Ge-III, Br on a lattice site (Br(Ge)) (site 1 of 2), site fraction 1/48 by HSE => substitution energy 1.62 eV
ordered GaP0.125As0.875 (P2), In at the Ga position (In(Ga)) (site 3 of 4), site fraction 1/16 by vdW-DF-C09 (remark: doubtful: it includes the strain energy of another functional's geometry) => substitution energy 0.40 eV